Within rev-vdW-DF2, the reaction Ti(C6H6)2* → Ti(cyclo[CCHCHCHCHCH])(C6H6)* + H* on Si-terminated C54-TiSi2(111) precovered with 5.5 I per nm² (A = 1.82 nm²) (remark: this method missed its lab check on clean surfaces' barriers; the barrier may be too low, as DFT didn't follow the whole path; it binds differently on the clean surface) is found to have an energy of the transition state less that on the clean surface, both relative to the gas of 0.18 eV.

the reaction MoH2Cp2* → MoH2(cyclo[CCHCHCHCH])(Cp)* + H* on Si-terminated tetragonal MoSi2(112) precovered with 6.1 Cl per nm² (A = 1.65 nm²) was studied in rev-vdW-DF2 (remark: this method missed its lab check on clean surfaces' barriers; the surface itself rearranges; the layer rearranges into a higher form than its reference, and a lower one may exist; the search may have missed a lower arrangement of the layer; may include a further rebuilding of the surface; it binds differently on the clean surface), where its energy of the transition state less that on the clean surface, both relative to the gas equals 0.99 eV.

the reaction (CH3)2NNH2* → CH3N(CH2)NH2* + H* on Rh(111) precovered with 1.9 (MeCp) per nm² (1.57 nm² cell) was studied in r2SCAN+rVV10//rev-vdW-DF2 (remark: the same calculation in rev-vdW-DF2 missed its lab check on clean surfaces' barriers; the slab's lower magnetic state isn't used; the clean surface's cell may differ in width), where its energy of the transition state less that on the clean surface, both relative to the gas equals 0.54 eV.

the reaction Mo(CH2CHCH2)Cp(CO)2* → MoCp(CO)2* + CH2CHCH2* on Mo(110) precovered with 11.4 O per nm² (A = 1.75 nm²) was studied in optB88-vdW//rev-vdW-DF2 (remark: the same calculation in rev-vdW-DF2 missed its lab check on clean surfaces' barriers; the layer has a lower arrangement that the search missed; the layer rearranges into a higher form than its reference, and a lower one may exist; the clean surface's value is doubtful), where its energy of the transition state less that on the clean surface, both relative to the gas equals 3.65 eV.

the reaction Ru(CH2CHCH2)2(cod)* → Ru(cyclo[CCH2CH2CHCHCH2CH2CH])(CH2CHCH2)2* + H* on Ru(0001) precovered with 7.5 CO per nm² (1.59 nm² cell, cod: 1,5-cyclooctadiene) was studied in optB88-vdW//rev-vdW-DF2 (remark: the same calculation in rev-vdW-DF2 missed its lab check on clean surfaces' barriers; the barrier may be too high, as the path starts above the reactants' lowest state; the clean surface's value is doubtful), where its energy of the transition state less that on the clean surface, both relative to the gas equals 0.73 eV.

Within optB88-vdW//rev-vdW-DF2, the reaction (CH3)2NNH2* → CH3N(CH2)NH2* + H* on Ir(111) precovered with 3.1 acac per nm² (1.61 nm² cell, acac: acetylacetonate) (remark: the same calculation in rev-vdW-DF2 missed its lab check on clean surfaces' barriers; the layer has a lower arrangement that the search missed; the layer rearranges into a higher form than its reference, and a lower one may exist; the search may have missed a lower arrangement of the layer; it binds differently on the clean surface; the clean surface's cell may differ in width) is found to have an energy of the transition state less that on the clean surface, both relative to the gas of 1.62 eV.

the reaction SiH3N(CH3)2* → SiH2N(CH3)2* + H* on Si-terminated MnP-type RhSi(011) (axes b < a < c) precovered with 3.8 CH2CHCH2 per nm² (1.58 nm² cell) was studied in rev-vdW-DF2 (remark: this method missed its lab check on clean surfaces' barriers; the layer has a lower arrangement that the search missed; the layer rearranges into a higher form than its reference, and a lower one may exist), where its energy of the transition state less that on the clean surface, both relative to the gas equals 1.06 eV.